First-principles data

crystal	space group	system	theory	remark	electron effective mass [mₑ]	experimental value
trigonal Na2BeGeAs2	P3m1	-	SCAN	-	0.35	-
alpha-quartz germanium oxide	P3121	-	PBEsol	-	0.40	-
trigonal CsLiGeF6	P312	-	PBEsol+D3	-	0.73	-
trigonal Cd2Mg4S3Se3	P3m1	-	EV93	-	0.24	-
trigonal Li2TiCl6	P-31m	-	r2SCAN-L	doubtful	4.48	-
orthorhombic CI3F	Pnma	on the lattice of CBr3F	rVV10	-	0.64	-
CaSn2Te3	P-3m1	+2% biaxial strain in the (0001) plane, other dimensions held	BEEF-vdW	-	0.18	-
monoclinic Mg3Nb2O8	C2/m	-	TASK	-	2.87	-
rhombohedral Ti2PtNiSi2	R3m	-	SCAN+rVV10	-	2.89	-
rhombohedral sodium trichloride	R-3m	+1% uniaxial strain along [1-100]	PBEsol	-	0.73	-
orthorhombic Ba2HfS4	Pbam	-	r2SCAN	-	0.54	-
monoclinic Sc2In2P3F3	C2	-	PBEsol	-	0.21	-
triclinic C5H4N2O3S2	P-1	-	HISS	-	2.51	-
rhombohedral PbCd3SeTe3	R3m	-	r2SCAN	-	0.16	-
Ge6SnSe8	R-3	+3.6% shear strain between [1-100] and [0001]	LAK	-	0.63	-
Mg2SOCl2	C2	-	rev-vdW-DF2	doubtful	0.49	-
monoclinic benzene (C6H6)	-	-	r2SCAN+D3(BJ)-ATM	-	1.44	-
rhombohedral NiHgF6	R-3	-	PBEsol	-	2.98	-
β-krypton(II) fluoride	P42/mnm	at 3 GPa	rev-vdW-DF2	-	0.87	-
hexagonal silver hydrogen fluoride	P63/mmc	+1.6% biaxial strain in the (0001) plane	WC	-	0.58	-
tetragonal Sr4Zr3O10	I4/mmm	+3% uniaxial strain along [100]	r2SCAN	-	0.55	-
orthorhombic BPH5Br	Cmc21	-	r2SCAN+rVV10	-	1.55	-
cotunnite-type cadmium(II) fluoride	-	+3% biaxial strain in the (010) plane	r2SCAN	-	0.36	unstrained CdF2 (Fm-3m): electron mass = 0.4 m_e
tetragonal carbon ditelluride	P42/mnm	-	GLLB-SC	-	0.86	-